DFT results

1. an extra Co atom in hydrogenated amorphous silicon nitride (SiN:H) with 20% H, charge +2, Fermi level at mid-gap, mean over cells' lowest sites: DD-PBE0 on r2SCAN geometries (remark: not checked against measurements; the glass is a bond-switching model; the glass settled further in some cells; the guest binds to a flaw of the glass in some cells; this method may prefer other sites) solution energy (against a free Co atom) -1.36 eV
2. (101) facet of SiO₂ (α-cristobalite) terminated by NH₂ at an areal density of 4.9 nm⁻², band of the symmetric N-H stretch of weakly hydrogen-bonded NH2 bonded to Si (the higher in wavenumber of 2 such; 2 modes per cell) at the reacting site before the step N-H* + Hf(NEtMe)4 → N-Hf(NEtMe)3* + HNEtMe, cell covering 1.6 square nanometres: PBEsol (remark: not checked against measurements; one of several forms of this termination; rough, from few k-points) infrared intensity (per cell, summed over both in-plane directions) 650 km/mol